Within LAK with a full core hole on r²SCAN geometries, an O atom (neighbours Ga at 1.85 Å (which has 5 O), Zn at 1.89 Å (4 O), Zn at 1.97 Å (4 O), Zn at 2.14 Å (4 O)) in amorphous Ga-Zn oxide (Ga:Zn = 1:5) (defect-free, quenched sample 6, 1 eV broadening, energy scale calibrated to ZnO's measured peak) (remark: such values missed their lab check; a learned potential made the glass) is found to have an oxygen K-edge photoabsorption onset (defined by σ reaching 0.25 Mb) of 532.58 eV, a normalized first moment of the O K-edge XAS spectrum over 528–548 eV of 538.80 eV, an energy position of peak 1 of 2 in the O K-edge X-ray absorption near-edge structure of 535.5 eV and an absorption peak position E_peak at the O K edge (peak 2 of 2) of 540.5 eV.
The germanium vacancy neighboring phosphorus at the germanium position in zinc-blende SiGe (ordered compound, not a random alloy, M_tot(q = 0) = 1 μB, M_tot(q = -1) = 0 μB) was studied in hybrid DFT (HSE06) (remark: the same atoms are lower as another defect; it has rearranged away from the named sites; such values missed their lab check), where its energy released on relaxing charge state 0 from the equilibrium geometry of charge state -1 to its own equals 0.28 eV and its energy released on relaxing charge state -1 from the equilibrium geometry of charge state 0 to its own equals 0.22 eV.
the gas-phase oxidative addition Mo(EtCp)2 + H2O → MoH(EtCp)2(OH) was studied in ωB97X-D3(BJ), where its Hirshfeld atomic charge q(Mo) in the product equals 0.48 e.
a bilayer of GaSe-type GaInS2 (S-Ga-In-S from the bottom) on SnS2 in AbC AbbA stacking (site letters run upward, cations lowercase and anions uppercase, layers constrained to equal in-plane lattice constants) was studied in HSE06-D3(BJ) on r²SCAN+rVV10 geometries (remark: not checked against measurements), where its potential step (top vacuum minus bottom vacuum) equals -437.3 mV.
Within hybrid DFT (HSE06), chromium at the zirconium position in baddeleyite (ZrO₂) (charge 0, spin 1, about C1 symmetry, nucleus: O with 1 Cr at 1.88 Å and 2 Zr at 2.08 Å, 1.88 Å from the atom with the most spin) is found to have a ¹⁷O principal hyperfine coupling constant (smallest in magnitude) of -1.11 MHz, a ¹⁷O principal hyperfine coupling constant (middle by magnitude) of -4.52 MHz, a ¹⁷O A-tensor eigenvalue of largest magnitude of 9.42 MHz and a core-polarization contribution to the ¹⁷O isotropic hyperfine coupling constant of 0.37 MHz.
aqueous H2O attack on the Si-O bond of the Si(OH)₃-OSi(CH₃)₃ cluster (silylated oxide or low-k film model) (associative pathway in pure water, 3 extra explicit H2O) was studied in LC-ωPBE-D3(BJ)/SMD//B3LYP-D4 (remark: this method missed its lab check), where its ΔG(separated reactants → reactant complex) at 25 °C equals 11.7 kJ mol⁻¹, its ΔG(INT1, adduct) at 25 °C relative to separated reactants equals 98.4 kJ mol⁻¹, its Gibbs free energy of the second intermediate (adduct) relative to the separated reactants at 25 °C equals 80.8 kJ mol⁻¹ and its ΔG of the product complex vs. separated reactants (25 °C) equals 27.3 kJ mol⁻¹.
A surface N atom (bonded to 3 Ta, and to Hf of the adsorbate; level with the adsorbate-free surface's top heavy atom) beside the adsorbed product of the step N-H* + Hf(NMe2)4 → N-Hf(NMe2)3* + HNMe2 on θ-TaN(0001), with a full layer of NH in the places of the next N (adsorbed at a surface density of 1.12 × 10¹⁴ per cm²) was studied in PBEsol ΔSCF on r²SCAN+rVV10 geometries (remark: its lab check passed, but had no case like this; an idealized termination; the program warned about the relaxation's electronic state; the slab is probably too thin, so it may be 0.4 eV off; the product may have lower forms), where its BE(N 1s) relative to the Fermi edge with single-line experimental calibration equals 395.89 eV and its N 1s binding energy shift relative to the substrate peak equals -2.33 eV.
The reaction CoCp(CO)2 → Co(C5H5)(CO)* + CO (neutral ligand's displacement) on β-phase Si₃N₄(0001) with surface group densities of 6.0 nm⁻² (NH₂) and 6.0 nm⁻² (NH) (1.50 nm² supercell) was studied in rev-vdW-DF2//r²SCAN+rVV10 (remark: not checked against measurements), where its precursor-state adsorption energy before reaction (negative = bound) equals -0.47 eV, its ΔE_rxn from the separated reactants to the separated products equals 0.98 eV, its energy of reaction from isolated reactants to adsorbed products, before any product desorbs equals 0.73 eV and its desorption energy of the gaseous product equals 0.25 eV.